Calculated properties

Li2BAsO4 [Cc] by r2SCAN meta-GGA -> net magnetic moment μ 0.00 μB per atom